Calculated properties

Task: estimate the PET-OMat-S (machine-learned potential) result for Co2 Ni3 Tb1 [Cmmm, No. 65] (-2% isotropic strain within the (100) plane).
Answer: energy relative to the unstrained cell 8.434 meV/atom and mean in-plane stress, positive in tension -5.090 GPa

Task: estimate the LAK result for Co1 F4 Mg1 [Cmmm, No. 65] (remark: doubtful: it includes the strain energy of another functional's geometry).
Answer: formation energy -3.24 eV per atom